Simulation summary

We ran RPBE//rev-vdW-DF2 on OH adsorbed on the (110) face of molybdenum already covered with 2.3 cyclopentadienyl ligands per square nanometer (supercell area of 1.75 nm²) (remark: the same calculation in rev-vdW-DF2 missed its lab check on clean surfaces; the clean surface's cell may differ in width) and found that its weakening of adsorption relative to the clean surface (positive if weaker) is 0.28 eV.